Simulation summary

NaF (P63/mmc) by GW (G0W0@PBE) => calculated electronic band gap 10.12 eV [experimental value: NaF (phase not stated): band gap = 11.5 eV (approximate, exciton absorption not clearly separated, optical absorption)]
AlAuFeMn (F$\bar{4}$3m) by MACE-MPA-0 (machine-learned potential) => speed of sound (longitudinal, polycrystalline) 4.558 km/s, S-wave velocity of the polycrystalline material 2.078 km/s, Debye characteristic temperature from elastic data 288.9 K
tungsten dinitride (Fd$\bar{3}$m), uniaxially strained by +4.5% along [001] by GGA-PBEsol (remark: doubtful) => reciprocal of the direction-averaged inverse hole effective mass 0.197 m₀
CaCl$_{2}$H$_{2}$Rb$_{2}$ (P4/mmm), cell parameters taken from K$_{2}$CaH$_{2}$Cl$_{2}$ by PBE+D3(BJ) (remark: without LO-TO splitting) => maximum zone-center phonon frequency (no LO-TO splitting) 1200 cm⁻¹
silicon dioxide (P6$_{2}$22), uniaxial strain ∥ [1$\bar{1}$00]: +1.5%, transverse dimensions constant by BKS (force field) => strain energy 2.301 meV atom⁻¹, σ (uniaxial, tension positive) 3.579 GPa
SSeW (P$\bar{6}$m2), 0% unlike-species pairs, P$\bar{6}$m2 ordering by PBE+D3(BJ) => lattice parameter along the a axis 3.214 Å, c 12.46 Å, ρ 8.780 g/cc, nearest-neighbor distance averaged over all atoms 2.473 Å
Cd$_{2}$STe (P3m1), +1.5% (0001) biaxial strain by GGA-PBEsol => V/N 29.5 Å³ per atom
CaO$_{6}$PtSr$_{3}$ (R$\bar{3}$c) by GGA-PBE => calculated electronic band gap 2.30 eV
gamma-tellurium dioxide (P2$_{1}$2$_{1}$2$_{1}$), uniaxial strain ∥ [100]: +2.4%, transverse dimensions constant by GGA-PBE => reciprocal of the direction-averaged inverse hole effective mass 4.553 m₀, strain energy 0.818 meV atom⁻¹, σ (uniaxial, tension positive) 0.937 GPa
IrNi$_{6}$PtSi$_{8}$ (Pm), -2.4% (001) biaxial strain by GGA-PBEsol => longest center-to-vertex distance in the Pt coordination polyhedron 2.797 Å, out-of-plane strain ε$_{⊥}$ for the (001) orientation 2.587 %
B$_{2}$CoFe$_{2}$Ni (Fmm2), +1.5% (001) biaxial strain by LDA => average DOS within approximately ±0.2 eV of the Fermi level 1.103 states/eV per atom, spin polarization near E$_{F}$ -32.33 %, maximum local spin moment 1.421 Bohr magnetons, strain energy 3.894 meV atom⁻¹, mean biaxial stress (tension positive) 5.604 GPa
Ge$_{5}$N$_{8}$Si (I$\bar{4}$) by r²SCAN => low-frequency dielectric constant 10.6